Simulation summary

DFT (r2SCAN) run on magnesium arsenide (MgAs4) (space group P41212) finished: density = 4.58 g/cm³, cohesive energy = 2.94 eV/atom [experiment: density 4.62 g/cm³]
DFT (r2SCAN) run on Cs2AuO2I (space group Cmcm) finished: calculated band gap = 1.99 eV
a learned potential run on BeCo(SeO3)2 (space group P21) finished: height above the crystal of the lowest other structure that a search finds, as a learned potential alone relaxes both = -6 meV per atom
DFT (r2SCAN) run on intermetallic Cs3AuSn4 (space group Imm2) finished: density = 4.98 g/cm³, energy above competing phases = 27 meV/atom, cohesive energy = 2.71 eV/atom
DFT-PBE run on intermetallic Mn2IrPd (space group P4/mmm) finished: magnetic moment = 0.00 μB/atom
DFT (r2SCAN) run on strontium cadmium tin sulfide (Sr2CdSnS4) (space group Pm) finished: density = 4.24 g/cm³, energy above competing phases = 75 meV/atom, cohesive energy = 3.94 eV/atom
r²SCAN+U run on sodium lithium iron oxide (Na3Li5Fe4O12) (space group C2/m) finished: volume = 9.4 Å³/atom
DFT (r2SCAN) run on RbLiBa2SCl4 (space group I4/mcm) finished: density = 3.44 g/cm³, cohesive energy = 4.04 eV/atom